Task: estimate the DFT (PBE) result for hexagonal TiSiC2 [P63mc, hexagonal].
Answer: incompressibility 179 GPa